First-principles data

Task: estimate the HSEsol result for ordered Al₀.₅Ga₀.₅P₀.₂₅As₀.₇₅ (space group Amm2) (remark: doubtful: it includes the strain energy of another functional's geometry).
Answer: energy of mixing from Ga4PAs3 and Al4PAs3 in the Amm2 structure 2.757 meV/atom